Q: What does HSE06+BSE give for SrCaO2 [P4/mmm] (1 + 1 superlattice)?
A: The refractive index at 589 nm including excitonic effects is 2.082.

Q: What does HSE06+BSE give for γ-Si3N4 [Fd-3m] (+1.8% shear deformation between [001] and [110])?
A: The refractive index at 589 nm including excitonic effects is 2.331.
In the lab, unstrained Si3N4 (α, P31c) shows a refractive index of 2.1 (single crystal).

Task: estimate the HSE06+BSE result for Mg3ZnO4 [P-43m] (under 16 GPa).
Answer: refractive index at 589 nm including excitonic effects 1.845

Q: What does HSE06+BSE give for BeMg3SeTeS2 [Cm] (uniaxially strained by -0.8% along [010])?
A: The refractive index at 589 nm including excitonic effects is 2.501.

Task: estimate the G0W0+BSE result for argutite (GeO2) (uniaxially strained by -2% along [001]).
Answer: refractive index at 589 nm including excitonic effects 1.914
When unstrained GeO2 (tetragonal, rutile, P42/mnm) is measured, the refractive index is 2.05.

Q: What does HSE06+BSE give for K2NiF4-type Ba2SnO4 (under biaxial strain of +1.6% in the (001) plane)?
A: The refractive index at 589 nm including excitonic effects is 2.145.

Task: estimate the G0W0+BSE result for zinc-blende AlN (ε = +1.5% along [111], all other strain components zero).
Answer: refractive index at 589 nm including excitonic effects 2.206
Experiment gives unstrained AlN (P63mc) a refractive index of 2.2.

Q: What does HSE06+BSE give for Mg2HfO4 [Fd-3m] (at 8 GPa)?
A: The refractive index at 589 nm including excitonic effects is 1.933.

Q: What does HSE06+BSE give for Ba3CaO4 [Pm-3m]?
A: The refractive index at 589 nm including excitonic effects is 2.096.

Q: What does G0W0+BSE give for AlB2N3 [P3m1] (under biaxial strain of +1% in the (11-20) plane)?
A: The refractive index at 589 nm including excitonic effects is 2.205.

Q: What does HSE06+BSE give for wurtzite-derived Zn2PN3?
A: The refractive index at 589 nm including excitonic effects is 2.350.

Q: What does HSE06+BSE give for BaZnBO3F [P-6] (under biaxial strain of +1% in the (11-20) plane)?
A: The refractive index at 589 nm including excitonic effects is 1.801.